Calculated properties

Cs2LiTaO4 (#223) | PBE0 (remark: without LO-TO splitting) | highest optical phonon frequency at Γ: 875 1/cm
Ti3N (R-3c), spin-orbit: if heavy | r²SCAN | ρ(300 K) for 8 nm × 8 nm wire (r2SCAN, SOC-corrected where applicable): 62.5 μΩ·cm
NaMg7V2O9F (#123) | HSE06 | theoretical smallest direct band-gap energy Eg,dir: 3.49 eV
ZnAlSbTe (#25) | HSE06 | theoretical smallest direct band-gap energy Eg,dir: 1.54 eV
MgSn2Te3 (P-3m1), (01-12) surface | r2SCAN+rVV10 | surface formation energy: 0.33 J m⁻²
rock-salt ScN | strained cells' levels (r2SCAN, without spin-orbit coupling) | deformation potential Ξ of the conduction band: 5.0 eV
Ga5Si2As5 (P-421c) | r2SCANh | ΔHf: -0.29 eV per atom
Zr2TiGeO8 (I-42m) | r²SCAN | net magnetic moment μ: 0.00 μB per atom
BaAg2SiTe4 (100) surface (#121) | r2SCAN+rVV10 | surface formation energy: 0.36 J m⁻²
LiLu2CH3 (#194) | r²SCAN | bulk modulus: 73 GPa
PdO2 (#227), temperature: 300, carriers: electrons, doping: 19 | r²SCAN | P-wave modulus (AMSET input): 152 GPa
Mg8TiSn7N16 (#1) | r²SCAN | electronic dielectric constant: 5.46 | lowest optical phonon frequency at Γ: 88 1/cm | highest zone-centre phonon wavenumber with the longitudinal-optical (LO) correction: 743 1/cm
Cu3TaTe4 (P-43m), temperature: 300 | r²SCAN | largest eigenvalue of κ_lat (r2SCAN, phonon BTE, T = 300 K): 4.43 W/m·K | isotopically pure average lattice thermal conductivity at room temperature (r2SCAN, BTE): 4.48 W/m·K | Γ_4ph/Γ_total of heat-carrying phonons at room temperature (r2SCAN, BTE): 8.2 % | phonon mean-free-path at a normalised accumulated thermal conductivity of 0.5 at room temperature (Peierls–Boltzmann equation, r²SCAN): 69.1 nm | BTE-calculated LTC along the a axis at room temperature using r2SCAN: 4.43 W/m·K | κL along b at room temperature (r2SCAN, phonon BTE): 4.43 W/m·K
Mo3Si4As4Se2S6 (#8) | r²SCAN | volume: 21.1 Å3/atom
MoTc2Ga (#225), spin-orbit: if heavy | anisotropic Eliashberg theory in r2SCAN | r2SCAN superconducting critical temperature from the anisotropic Eliashberg equations with any spin–orbit coupling (SOC) correction applied: 1.9 K
Nd2Cu2O5 (#55) | r2SCAN+U | volume: 12.2 Å3/atom